PET-OMat-S (machine-learned potential) run on Fe5Ni2 (space group C2/m), (100) surface, 12.2 Å film finished: E_surf = 2.32 J/m^2
DFT (PBE) run on TiWO4 (space group I-4m2, tetragonal), (100)-oriented surface, 5.9 Å film finished: mean nearest-neighbour (NN) spacing = 1.872 Å, separation of the film's two opposite outermost atomic planes = 5.955 Å, shortest interatomic contact = 1.718 Å
DFT (PBEsol) run on PtSSe, 2D sheet finished: a-axis length = 3.612 Å, unit-cell edge length b = 6.263 Å, distance between the outermost atomic planes = 2.611 Å
r2SCAN meta-GGA run on B2 potassium chloride, (110)-oriented surface, 15.9 Å film finished: ionization potential = 5.85 eV; vs lab value: KCl (Fm-3m): ionisation energy = 8.72 eV (photoelectric threshold)